formula; symmetry; case; functional; remark; result
lanthanum yttrium iridium oxide LaYIrO5; P4/m; -; DFT-r2SCAN; -; ΔE_f -2.68 eV/atom
lanthanum zirconium oxide LaZrO2; P2_12_12; -; DFT-r2SCAN; -; net magnetization 0.01 μB per atom
UNb3; Fm-3m; -; DFT-r2SCAN; -; "max. atomic moment 1.20 Bohr magnetons; volume magnetization μ_0M 0.00 T; Fermi-level spin polarization magnitude 0.00 %; energy advantage of parallel spin alignment over the best alternative arrangement -35 meV per magnetic atom"
copper silicide Cu8Si; Fm-3m; compare: mixture; RPBE; -; "volume calculated with the RPBE functional 12.51 Å^3/atom; ΔE_f (RPBE) -0.011 eV/atom"
AcSbS3; P2_1/c; -; r²SCAN+rVV10; -; "mass density 5.70 g/cm3; decomposition energy ΔE_d (compound minus competing phases) -26 meV per atom; E_coh per atom 4.64 eV/atom"
Ni-Zn compound Ni5Zn; Pmmn; (001)-oriented surface; DFT-r2SCAN; -; specific surface energy 2.00 J m⁻²
cobalt platinum sulfide Co2PtS3; P4_2/mmc; -; r²SCAN+rVV10; -; "max. atomic moment 2.08 Bohr magnetons; volume magnetization μ_0M 0.00 T; energy advantage of parallel spin alignment over the best alternative arrangement -169 meV per magnetic atom"
MgHf3Mo; P3; -; DFT-r2SCAN; -; atomic volume 21.0 Å^3/atom
sodium cadmium zinc bromide Na2CdZnBr4; I-42m; -; DFT-r2SCAN; -; "mass density 3.22 g/cm3; decomposition energy ΔE_d (compound minus competing phases) 261 meV per atom; E_coh per atom 2.29 eV/atom"
(100)-oriented nickel orthotitanate surface; Fd-3m; -; r²SCAN+U; -; ionisation energy 6.89 eV
Mn-Co-Ga compound MnCoGa8; Pm-3m; -; DFT-r2SCAN; -; net magnetization 0.23 μB per atom
Fe-Co-Pd compound FeCo2Pd3; P-3m1; -; DFT-r2SCAN; -; ΔE_f -0.03 eV/atom
aluminum iridium oxide Al2IrO6; P-31m; -; r²SCAN+rVV10; the magnetic order is undecided; net magnetization 0.00 μB per atom
LaSi3As5; Pnma; -; r²SCAN+rVV10; -; atomic volume 23.5 Å^3/atom
V-Bi compound VBi3; Cmce; double counting: fixed, bands: r2scan, kelvin: 600; r²SCAN+DMFT at 600 K with a fixed double counting; -; magnetic-ion character at the poorer band edge in DMFT, set to 0 if gapless or if a wide band determines the gap 0.00 %
hafnium germanide HfGe; Pnma; spin-restricted; DFT-r2SCAN; -; "mass density 11.49 g/cm3; E_coh per atom 5.81 eV/atom; total DOS at the Fermi energy 0.169 per eV per atom"
In8P6S3; Imm2; -; r²SCAN+rVV10; -; "G 26 GPa; tensile modulus 66 GPa"
HfOs; Pm-3m; -; r²SCAN+rVV10; -; "mass density 18.10 g/cm3; decomposition energy ΔE_d (compound minus competing phases) -244 meV per atom; E_coh per atom 8.41 eV/atom; total DOS at the Fermi energy 0.13 per eV per atom"
MgVMo3N6; P-6c2; (10-12) surface; DFT-r2SCAN; -; specific surface energy 2.24 J m⁻²
orthorhombic strontium metaplumbate; -; -; an optimally tuned hybrid (PBE-based, with a spin-orbit correction); -; calculated smallest vertical gap minus fundamental gap at the optimally tuned hybrid level 0.00 eV
W-Fe compound WFe; P6_3/mmc; (10-10)-oriented surface; DFT-r2SCAN; -; work function 4.45 eV
BaMn2N2; I4/mmm; -; DFT-HSE06; -; calculated band-gap energy 1.48 eV
thallium lead triiodide; Cmcm; -; r²SCAN+rVV10; -; bulk modulus 22 GPa
lanthanum zinc phosphide La2Zn3P4; P2_1/m; -; r²SCAN+rVV10; -; calculated smallest direct gap 0.15 eV
Ga7Ni12GeAs4; Pm; -; DFT-r2SCAN; -; atomic volume 13.3 Å^3/atom
Ca2RuH6; Fm-3m; -; r²SCANh; -; net magnetization 0.00 μB per atom
potassium copper telluride KCuTe; P6_3/mmc; -; r²SCAN+rVV10; -; calculated band-gap energy 1.11 eV
Hf2Mn3Co; P63/mmc; -; DFT-r2SCAN; -; "mass density 10.43 g/cm3; decomposition energy ΔE_d (compound minus competing phases) 46 meV per atom; E_coh per atom 4.73 eV/atom; total DOS at the Fermi energy 0.40 per eV per atom"
niobium nickel selenide NbNi3Se5; C2/m; -; r²SCAN+rVV10; -; ΔE_f -0.48 eV/atom
Zn4PF5; P2; -; r²SCAN+rVV10; -; atomic volume 13.3 Å^3/atom
sodium tin sulfide Na2Sn3S4; R-3m; (01-11)-oriented surface; r²SCAN+rVV10; perhaps lowered by a distortion; specific surface energy 0.11 J m⁻²
Mn4O5(OH)3; Pm; -; r²SCAN+U; -; "mass density 4.46 g/cm3; decomposition energy ΔE_d (compound minus competing phases) 15 meV per atom"